Calculated properties

Within rev-vdW-DF2, SiH3 adsorbed on Si-terminated tetragonal MoSi2(112) precovered with 19.4 Mo per nm² (1.24 nm² cell) (remark: the surface itself rearranges; an adsorbed state may be short-lived) is found to have a net Bader charge on the adsorbate of -0.69 e, a work function change on adsorption of 0.09 eV and a highest harmonic wavenumber of the adsorbate of 1447 cm-1.

Within LC-ωPBE-D3(BJ)/SMD//B3LYP-D4, the aqueous cleavage of the Si-O bond of Si(CH2NH2)(OH)2-OSiH3 (a cluster model of a low-k film or a silane's monolayer) by HF with H3O⁺ (1 M pre-complexed etchant, +3 explicit H2O, associative route) (remark: this method missed its lab check; the change with temperature is unreliable) is found to have a log10 of the Eyring rate per bond in s⁻¹ (80 °C, 1 mol/L of preassociated etchant) of 9.5.

Within r2SCAN meta-GGA, an O atom (neighbours Ga at 1.84 Å (which has 4 O), Zn at 1.90 Å (3 O), Zn at 1.93 Å (4 O); 2.9 Å from the defect) at an O vacancy (charge +1; the missing O was bonded to 1 Ga and 2 Zn; nearest metals Ga at 1.6 Å, Zn at 1.9 Å, Zn at 1.9 Å, Zn at 3.4 Å and Zn at 3.5 Å) in amorphous Ga-Zn oxide (Ga:Zn = 1:1) (remark: a learned potential made the glass; this form is never the stable one in HSE06) is found to have a net s spin on the atom (in its PAW sphere) of 0.005 electrons and a net p spin on the atom (in its PAW sphere) of 0.030 electrons.

Within DFT (PBEsol), 1/4 ML N on Ru(0001) (remark: the added element's arrangement is assumed) is found to have a d-band centre of top-layer Ru relative to the Fermi level of -1.66 eV.

Within r2SCAN meta-GGA, the F–H complex (F_O–H_i) in baddeleyite (ZrO2) (charge 0, at a 3-fold site of O, C1 symmetry, local vibrational mode: the 3rd highest of 3) is found to have a harmonic wavenumber of 964 cm-1 and a harmonic wavenumber (72-site cell, one k-point) of 958 cm-1.

Within ωB97M-V//ωB97X-D3(BJ), the gas-phase dissociation As2⁺ → As⁺ + As (parent molecule: diarsenic) (remark: not checked against measurements; an atom's spin-orbit lowering may be too small) is found to have a dissociation energy at 0 K of 3.87 eV.

one Rh atom on free-standing monolayer 1H-MoS2 with O in place of one S of the upper face was studied in r2SCAN+rVV10 (remark: this method missed its lab check), where its binding energy (at its deepest site, against the free atom, positive if bound) equals 2.99 eV, its energy relative to the free atom (at the transition state for passing through) equals 0.82 eV, its energy relative to bulk Rh (at its deepest site) equals 2.80 eV, its energy relative to bulk Rh (at the transition state for passing through) equals 6.61 eV, its energy relative to an adatom on the pristine sheet (at its deepest site) equals -0.01 eV and its energy relative to an adatom on the pristine sheet (at the transition state for passing through) equals 3.81 eV.

Within B2GP-PLYP-D3(BJ)//ωB97X-D3(BJ), the gas-phase ion-pair formation e⁻ + VO → V⁺ + O⁻ + e⁻ (remark: not checked against measurements) is found to have a thermochemical threshold energy at 0 K of 11.74 eV.

A Zn atom (bonded to 4 O; 3.28 Å from the defect) at interstitial H (charge -1; as a hydroxyl; nearest metals In at 2.5 Å, Zn at 2.7 Å, In at 2.8 Å, In at 2.8 Å and In at 3.1 Å) in amorphous 2:1:3 indium-gallium-zinc oxide was studied in r2SCAN meta-GGA (remark: such values missed their lab check; a learned potential made the glass; it may ionize in a larger cell; metals trap two of the electrons, and in HSE06 such forms are almost never as stable as charge +1; includes a lasting rearrangement of the glass), where its quadrupole coupling C_Q of ⁶⁷Zn equals -21.6 MHz and its field-gradient asymmetry η equals 0.75.

a single Rh adatom at a B-type step on Rh(111) with Ni in every other edge site was studied in DFT (PBEsol) (remark: functionals disagree on its spin; the added element's arrangement is assumed), where its energy at the step's foot relative to the terrace equals -0.970 eV.

an isolated neutral Al–Rb atom pair (best candidate found for the electronic ground state) was studied in scalar-relativistic r2SCAN, where its highest occupied orbital energy (1.1 Å apart) equals -3.06 eV, its highest occupied orbital energy (1.2 Å apart) equals -3.02 eV, its highest occupied orbital energy (1.3 Å apart) equals -3.05 eV, its highest occupied orbital energy (1.4 Å apart) equals -3.09 eV, its highest occupied orbital energy (1.5 Å apart) equals -3.13 eV and its highest occupied orbital energy (1.6 Å apart) equals -3.14 eV.

interstitial C at the coincidence interface of C54 TiSi2(001) with Ti-terminated TiN(111) (one solute atom per 1.38 nm², matched at 7:19 surface cells, rotated by 4.2°, TiN strained by -3.1% and -3.6%, with a the shortest axis and c the longest) was studied in r2SCAN meta-GGA (remark: this method missed its lab check; an idealized interface, with no sites tried inside the TiN; may not be fully relaxed; the host has moments that may be an artifact; the interface was relaxed in a higher electronic state; the conductor would break within itself first), where its Rice-Wang change in the work of separation per solute atom (negative if embrittling) (solute on the TiN fracture surface) equals 0.52 eV and its change in the work of separation per area (solute on the TiN fracture surface) equals 0.06 J/m².

gaseous Se(CF3)Cl (name: chloro(trifluoromethyl)selenium) was studied in r2SCAN-D4//ωB97X-D3(BJ) (remark: not checked against measurements), where its vertical ionization energy equals 9.64 eV, its adiabatic ionization energy equals 9.42 eV, its vertical electron affinity equals 0.75 eV, its adiabatic electron affinity equals 2.21 eV and its anion vertical detachment energy equals 3.47 eV.

Within HSE06 hybrid DFT, a hafnium–oxygen divacancy (Vac_Hf–Vac_O) in HfZrO4 (No. 7) (polar orthorhombic phase, Hf and Zr in alternate (001) planes, charge -3, spin 1/2, on the O site with 2 Hf and 1 Zr at a mean 2.11 Å, about C1 symmetry, nucleus: O with 2 Hf at 2.10 to 2.32 Å and 2 Zr at 2.14 to 2.25 Å, 2.25 Å from the atom with the most spin) is found to have a principal ¹⁷O hyperfine value (smallest in size) of -11.5 MHz, a principal ¹⁷O hyperfine value (middle in size) of -11.8 MHz, a principal ¹⁷O hyperfine value (largest in size) of -25.8 MHz and a core-polarization part of the isotropic ¹⁷O hyperfine coupling of 2.75 MHz.

The reaction [C2H3O2]* + Hf(NEtMe)4 → NEtMe* + [C2H3O2]Hf(NEtMe)3 (Hf(NEtMe)4 = tetrakis(ethylmethylamido)hafnium) at a full inhibitor layer of acetic acid (bound by AcOH + OH* → C2H3O2* + H2O; 3.4 per nm²), less one molecule per cell, on a-SiO2 with an OH site density of 4.1 sites/nm² (cell footprint 1.45 nm²) was studied in r2SCAN+rVV10 (remark: not checked against measurements; from a constrained structure, not a true saddle; one patch of a glass that a learned potential made; the slab has a lower form), where its transition-state energy (relative to the separated reactants) equals -0.36 eV and its activation barrier (from the adsorbed state) equals 0.61 eV.

the gas-phase silylation TaCl5 + SiHCl3 → Ta(SiCl3)Cl4 + HCl was studied in ωB97X-D3(BJ), where its reaction entropy at 298 K and 1 bar equals -16.5 J/(mol K) and its zero-point contribution to the reaction enthalpy equals -6.0 kJ/mol.

Within r2SCAN+rVV10 with PBEsol's Born charges and ε∞, a superlattice of alternating rutile TiO2 and GeO2 layers in the (100) orientation (1 and 1 cation planes in turn, stress-free, space group Cmmm, the ideal rutile cell's axes, single domain at 0 K and fixed strain) (remark: this method missed its lab check; undoped rutile TiO2 comes out much too soft) is found to have a permittivity between fields of ±1 MV/cm (normal to the layers) of 28.4, a polarization induced by 1 MV/cm (normal to the layers) of 2.43 μC/cm² and an energy density stored at 1 MV/cm (normal to the layers) of 1.21 J/cm³.

Within r2SCAN+SOC, Zr5AgSb3 (No. 193) (relaxed using the r2SCAN functional) is found to have a mean Fermi velocity of 3.79 ×10⁵ m/s.

an extra V atom in amorphous Ru50Ta50 (relaxed from the largest voids, mean over sites) was studied in RPBE on r2SCAN geometries (remark: not checked against measurements; a learned potential made the glass), where its solution energy (against bulk V) equals 0.23 eV and its solution energy at the easiest hop's saddle (against bulk V) equals 1.45 eV.

The reaction SiMe3(NMe2) → SiMe3* + NMe2* (SiMe3(NMe2) = (dimethylamino)trimethylsilane) on Mo(110) surface covered by half a monolayer of oxygen on triply coordinated sites in a (2×1) pattern (A = 1.12 nm², P = 10 Pa) was studied in transition-state theory on r2SCAN+rVV10 (remark: this method missed its lab check on sticking probabilities; the product can fall back, so it assumes a further step that takes 1 s), where its log10 of the net rate per site in s⁻¹, ignoring competing reactions (150 °C) equals 0.0, its log10 of the net rate per site in s⁻¹, ignoring competing reactions (250 °C) equals -0.7, its log10 of the net rate per site in s⁻¹, ignoring competing reactions (350 °C) equals -2.1 and its log10 of the net rate per site in s⁻¹, ignoring competing reactions (450 °C) equals -3.9.

Within RPBE//r2SCAN+rVV10, NiAl(110) slab, initially bare, with O surface coverage of 1.1 atoms per square nanometre (simulation cell with a 0.92 nm² cross-section parallel to the surface) (remark: r2SCAN+rVV10 missed its lab check on level shifts) is found to have a work function of 4.68 eV and a change in work function from the unmodified surface of 0.06 eV.

Within r2SCAN+rVV10, the reaction In* + 3 F* + 3 C2H6(g) → In vacancy + In(C2H5)3(g) + 3 HF(g) at a top In atom (originally bonded to 3 O and 3 F) on fluorinated bixbyite In2O3(111), with 3.4 F per nm² (1.78 nm² cell) (remark: this method missed its lab check on which materials etch) is found to have an overall reaction energy per atom removed of 9.60 eV.

Within optB88-vdW//PBE0-D3(BJ), the gas-phase reaction Cu2I2 → 2 CuI (remark: not checked against measurements) is found to have a dissociation enthalpy at 298 K of 211.2 kJ/mol.

Within rev-vdW-DF2//r2SCAN+rVV10, the reaction Ga(acac)* + F* + Sn(acac)2(g) → Ga(acac)2* + SnF(acac)(g) at a top Ga atom (originally bonded to 5 F) on amorphous GaF3 (1.39 nm² cell) (remark: not checked against measurements; a state may be metastable; one site of one small amorphous model) is found to have a reaction energy of the ligand's uptake of -0.35 eV.